DFT results

crystal	case	method	remark	isotropic ²⁷Al HFCC [MHz]	²⁷Al anisotropic hyperfine constant b (A∥ = a + 2b) [MHz]
wurtzite aluminum nitride	complex formed by a Be dopant on an Al site and a Mg dopant on an Al site, charge -1, spin 1/2, about Cs symmetry, nucleus: Al with 4 N at 1.87 to 1.92 Å, 2.79 Å from the atom with the most spin	r2SCAN on HSE06 geometries	the isotropic part lacks core polarization	1.82	0.38